When hexagonal Na6MnSe4 (space group P63mc, No. 186) is calculated with r²SCAN+rVV10, the specific heat cv at 298 K is 0.516 kJ/(kg K).
We ran r²SCAN+U on trigonal NiInGaF6 (space group P312, No. 149) and found that its specific heat cv at 298 K is 0.536 kJ/(kg K).